Calculated properties

Calculations on the reaction GeH3SiH3(g) → GeH2SiH3* + H* (dissociative adsorption) at two neighbouring rebonded atoms at a step's foot (bare Si and bare Si) on otherwise H-terminated Si(001)-(2×1) with rebonded SB steps (4.73 nm² surface cell) with rev-vdW-DF2//r2SCAN+rVV10 (remark: r2SCAN+rVV10 missed its lab check on barriers) yield a transition-state energy relative to the adsorbed state of 0.02 eV, a relative energy of the transition state (zero = separated reactants) of -0.65 eV, a reverse activation energy of 2.06 eV and an overall reaction barrier, maximum energy rise from any state to a subsequent state of 0.02 eV.
With RPBE//r2SCAN+rVV10, we obtain for the etch step (*O)2SiF2 + HCl(g) → (*O)SiClF2 + *OH (HCl breaking the Si-O back bond; once the site has reacted with 1 HF) on a-SiO2, surface OH number density = 4.1 per nm² (starting geometry around one Si atom: Si-F bonds of 1.57 and 1.57 Å, Si-O bonds of 1.61 and 1.61 Å, in a cell of 1.45 nm²) (remark: r2SCAN+rVV10 missed its lab check on barriers; one patch of a glass that a learned potential made; one site of one small amorphous model; the surface is metastable, as it has a lower form) a ΔE‡ relative to the adsorbed state of 1.53 eV, an apparent activation barrier relative to the separated reactants of 1.43 eV and a reverse activation energy of 1.38 eV.